Relaxed structures from a DFT study of the gas-phase oxidative addition IrCp + CH4 → IrH(CH3)Cp

They can include metastable forms and fragments. Learned potentials proposed many of the starting structures.

A free molecule (6 C, 9 H and 1 Ir atoms, singlet), relaxed in ωB97X-D3(BJ):
16
pbc="F F F"
Ir -0.013 0.666 0.183
C -1.868 1.498 -0.035
H -2.304 1.971 0.858
H -1.635 2.34 -0.73
H -2.621 0.855 -0.519
C 1.67 -0.392 -0.765
H 2.415 0.103 -1.389
C 0.44 -0.998 -1.255
H 0.119 -1.029 -2.295
C -0.266 -1.49 -0.147
H -1.241 -1.976 -0.156
C 0.507 -1.155 1.047
H 0.234 -1.418 2.069
C 1.764 -0.585 0.63
H 2.577 -0.265 1.279
H 0.223 1.872 1.224

An intermediate (6 C, 9 H and 1 Ir atoms, triplet), relaxed in ωB97X-D3(BJ):
16
pbc="F F F"
Ir 0.172 0.648 -0.053
C -0.185 -0.062 1.961
H 0.207 0.426 2.852
C -1.447 0.228 1.321
H -2.173 0.971 1.645
C -1.62 -0.714 0.25
H -2.479 -0.774 -0.416
C -0.473 -1.564 0.22
H -0.298 -2.372 -0.489
C 0.406 -1.178 1.278
H 1.355 -1.651 1.528
C 1.304 1.212 -2.013
H 1.569 0.525 -2.825
H 1.855 0.845 -1.089
H 0.17 1.224 -1.959
H 1.638 2.237 -2.212
